tetragonal (P42/nmc) ZrO2 with Zn on 6.25% of the cation sites and W on 6.25% of the cation sites, stress-free, one quasi-random Zr28Zn2W2O64 cell by LDA (remark: not checked against measurements) → minimum pseudocubic lattice parameter 5.022 Å, intermediate edge length of the pseudocubic cell 5.026 Å, longest pseudocubic lattice parameter 5.152 Å
Al/W co-doped tetragonal HfO2 (P42/nmc) with 6.25% Al and 3.12% W on the cation sites, stress-free, one quasi-random Hf29Al2WO64 cell by r²SCAN (remark: not checked against measurements; the tetragonal cell is distorted, and is tetragonal only on average) → minimum pseudocubic lattice parameter 5.043 Å, intermediate edge length of the pseudocubic cell 5.073 Å, longest pseudocubic lattice parameter 5.238 Å
monoclinic Hf0.5Zr0.5O2 (P21/c) alloyed with Ga and P at 3.12% and 3.12% of the metal sites, respectively, stress-free, one quasi-random Hf15Zr15GaPO64 cell by LDA (remark: not checked against measurements) → minimum pseudocubic lattice parameter 5.094 Å, intermediate edge length of the pseudocubic cell 5.100 Å, longest pseudocubic lattice parameter 5.277 Å
orthorhombic antipolar ZrO2 (space group No. 61, Pbca) containing lanthanum on 12.5% of its cation sites and charge-balancing oxygen vacancies on 3.12% of its O sites, clamped to the polar phase's (111) plane at +2% biaxial strain, in its own lowest orientation, one quasi-random Zr28La4O62 cell by r²SCAN (remark: not checked against measurements) → minimum pseudocubic lattice parameter 5.184 Å, intermediate edge length of the pseudocubic cell 5.228 Å, longest pseudocubic lattice parameter 5.327 Å
monoclinic (P21/c) ZrO2 with Sr on 3.12% of the cation sites, compensating vacancies on 1.56% of the O sites and uncompensated vacancies on 1.56% of the O sites, stress-free, one quasi-random Zr31SrO62 cell by HSE06 (remark: not checked against measurements) → minimum pseudocubic lattice parameter 5.155 Å, intermediate edge length of the pseudocubic cell 5.210 Å, longest pseudocubic lattice parameter 5.323 Å
lanthanum-doped HfO2 in the polar Pca2_1 phase, La on 6.25% of cation sites with compensating V_O on 1.56% of O sites, clamped to the polar phase's (111) plane at -3% biaxial strain, in its own lowest orientation, one quasi-random Hf30La2O63 cell by r²SCAN+rVV10 (remark: not checked against measurements) → minimum pseudocubic lattice parameter 5.014 Å, intermediate edge length of the pseudocubic cell 5.055 Å, longest pseudocubic lattice parameter 5.200 Å
monoclinic (P21/c) Hf0.25Zr0.75O2 with Y on 6.25% of the cation sites and compensating vacancies on 1.56% of the O sites, stress-free, one quasi-random Zr23Hf7Y2O63 cell by HSE06 (remark: not checked against measurements) → minimum pseudocubic lattice parameter 5.176 Å, intermediate edge length of the pseudocubic cell 5.200 Å, longest pseudocubic lattice parameter 5.337 Å
antipolar orthorhombic (Pbca) HfO2 with Ag on 6.25% of the cation sites and compensating vacancies on 4.69% of the O sites, stress-free, one quasi-random Hf30Ag2O61 cell by GGA-PBEsol (remark: not checked against measurements) → minimum pseudocubic lattice parameter 4.982 Å, intermediate edge length of the pseudocubic cell 5.091 Å, longest pseudocubic lattice parameter 5.216 Å
antipolar Pbca-Hf0.5Zr0.5O2 with 12.5% of the host cations replaced by scandium and 6.25% by tungsten, stress-free, one quasi-random Hf13Zr13Sc4W2O64 cell by r²SCAN (remark: not checked against measurements) → minimum pseudocubic lattice parameter 5.010 Å, intermediate edge length of the pseudocubic cell 5.066 Å, longest pseudocubic lattice parameter 5.232 Å
monoclinic (P21/c) ZrO2 with Al on 12.5% of the cation sites and compensating vacancies on 3.12% of the O sites, with the dopants filling adjacent cation planes in turn, normal to the polar phase's c axis, stress-free, Zr28Al4O62 cell by HSE06 (remark: not checked against measurements; the monoclinic phase is strongly distorted) → minimum pseudocubic lattice parameter 5.099 Å, intermediate edge length of the pseudocubic cell 5.145 Å, longest pseudocubic lattice parameter 5.332 Å
monoclinic Hf0.5Zr0.5O2 (P21/c) alloyed with Ba and W at 3.12% and 3.12% of the metal sites, respectively, stress-free, one quasi-random Hf15Zr15BaWO64 cell by r²SCAN+rVV10 (remark: not checked against measurements) → minimum pseudocubic lattice parameter 5.128 Å, intermediate edge length of the pseudocubic cell 5.229 Å, longest pseudocubic lattice parameter 5.262 Å
nitrogen-doped polar orthorhombic HfO2 (space group Pca2_1), N on 3.12% of anion sites, compensating V_O on 1.56% of O sites, clamped to the polar phase's (111) plane at +2% biaxial strain, in its own lowest orientation, Hf32O61N2 cell by r²SCAN (remark: not checked against measurements) → minimum pseudocubic lattice parameter 5.075 Å, intermediate edge length of the pseudocubic cell 5.104 Å, longest pseudocubic lattice parameter 5.302 Å